r²SCAN gives NbNi8 (space group I4/mmm) an interband ε2 (0.5 eV) of 90, an interband ε2 (0.75 eV) of 55, an interband ε2 (1 eV) of 49, an interband ε2 (1.25 eV) of 47, an interband ε2 (1.5 eV) of 40 and an interband ε2 (2 eV) of 32.
HSE predicts that TiBiSe2 (space group C2/c, #15) has a computed band gap of 0.00 eV.
r²SCAN gives Lu8Te (space group P-62m, #189) an interband ε2 (3 eV) of 12 and an interband ε2 (5 eV) of 5.2.
r2SCAN+rVV10 predicts that S2ICl (space group P-1) has a hole mass (at 3° from a) of 0.99 m_e, a hole mass (at 22° from the normal to the ac plane) of 1.9 m_e and a hole mass (at 11° from [1−11]) of 4.4 m_e.
r²SCAN gives IrFe5Ti6 (space group Cmmm, #65) a magnetisation of 0.095 T and a spin polarisation at Fermi level of 32 %.
r²SCAN gives PdIr2Nb3 (space group P4/mmm, #123) a reflectance (450 nm) of 57 %, a reflectance (550 nm) of 59 %, a reflectance (633 nm) of 57 % and a reflectance (650 nm) of 57 %.
r²SCAN gives Sn6Pd5Mg4 (space group R3m, #160) a wavelength (dip in reflectance) of 400 nm and a reflectance (dip in reflectance) of 40 %.
r²SCAN predicts that Sn3Ni2 (space group R-3c, #167) has a volume of 19.5 Å³ per atom.